DFT results

PET-OMat-S (machine-learned potential) run on Cr5PtPdNi3 [Amm2] finished: ΔEf = 0.03 eV per atom
MACE-MPA-0 (machine-learned potential) run on Pb3Sn2HgTe6 [C2/m] finished: ΔEf = -0.32 eV per atom
HSE run on Ru3Te2 [R32] (remark: doubtful: it includes the strain energy of another functional's geometry) finished: ΔEf = 0.26 eV per atom
PET-MAD-S 1.6 (machine-learned potential) run on GaBSbAs [Pmm2] finished: ΔEf = 0.08 eV per atom